formula  symmetry  case  method  remark  result
K₆AsBi  P-6m2  under biaxial strain of +0.5% in the (10-10) plane  DFT (r2SCAN)  -  calculated minimum vertical band gap 0.457 eV
LiBSe₂  I-42d  -  DFT (r2SCAN)  -  E_f -0.7 eV per atom
ZnGaSnBi₃  Imm2  -  SevenNet-l3i5 (machine-learned potential)  -  mean atomic volume 35 A^3/atom
Hf₂Ni₂AlAs  I-42d  +2% strain along the [001] axis, no transverse cell relaxation  DFT (r2SCAN)  -  calculated E_gap 0.7 eV
ZrPt2S6  C2/m  -1.5% uniaxial strain along [010], other dimensions held  r2SCAN+D3(BJ)  -  elastic strain energy 2.771 meV/atom; σ (uniaxial, tension positive) -2.876 GPa
TmCsTe₂  R-3m  -  MACE-MPA-0 (machine-learned potential)  without LO-TO splitting  highest phonon wavenumber at q = 0 (without LO–TO splitting) 138 cm^-1
Zr₆Co₄AgAu  I4/mmm  +1% strain applied along the [001] axis  DFT (r2SCAN)  -  electronic density of states near the Fermi level (within about 0.4 eV) 1.103 states/eV per atom; elastic strain energy 0.292 meV/atom; σ (uniaxial, tension positive) 0.480 GPa
NpSeO₅  -  2D slab  HISS  -  valence band maximum below the vacuum level 8.8 eV